Calculated properties

GaNiTi (space group P-62m) was studied in PBEsol, where its E_f equals -0.6 eV/atom.

Within PBE, Ba2OS (space group P4/mmm) (remark: doubtful: it includes the strain energy of another functional's geometry) is found to have an E_f of -2.1 eV/atom.

Within PET-OMat-S (machine-learned potential), LaPt2Si2 (space group P4/nmm) is found to have an E_f of -1.1 eV/atom.

Within PBEsol, MoO6TiZn (space group Cm) (remark: doubtful: it includes the strain energy of another functional's geometry) is found to have an E_f of -2.2 eV/atom.